- amorphous Hf₀.₅Zr₀.₅O₂ on an amorphous SiO₂ substrate, O vacancy (charge 0; 2.7 Å into the amorphous Hf0.5Zr0.5O2 from the interface; nearest its centre are Zr at 1.9 Å, O at 2.0 Å and Hf at 2.0 Å) in a stack: PBEsol on HSE06 geometries (remark: atoms' shifts narrowly missed their lab check; one small model of the interface) defect-induced initial-state Zr 3d CLS of a single atom at 1.9 Å from the centre of the defect -0.31 eV, defect-induced initial-state O 1s CLS of a single atom at 2.0 Å from the centre of the defect 0.33 eV, defect-induced initial-state Hf 4f CLS of a single atom at 2.0 Å from the centre of the defect -0.19 eV, defect-induced initial-state Hf 4f CLS of a single atom at 2.1 Å from the centre of the defect -0.11 eV, defect-induced initial-state O 1s CLS of a single atom at 2.4 Å from the centre of the defect 0.13 eV, defect-induced initial-state O 1s CLS of a single atom at 2.5 Å from the centre of the defect 0.15 eV